Calculations on C at the Σ9 (114)[1-10] symmetric tilt grain boundary in fcc Cu (interstitial, 3.69 solute atoms per nm²) with r2SCAN (remark: a lower structure may exist; the solute changed the boundary's structure) yield a closest C-Cu approach of 2.03 Å, a nearest-neighbor C-C distance (shortest) of 2.53 Å, a Bader-analysis charge state of the carbon solute (negative = electrons gained) of -0.94 e and a Δδ_n (normal expansion, relative to clean GB) of 0.35 Å.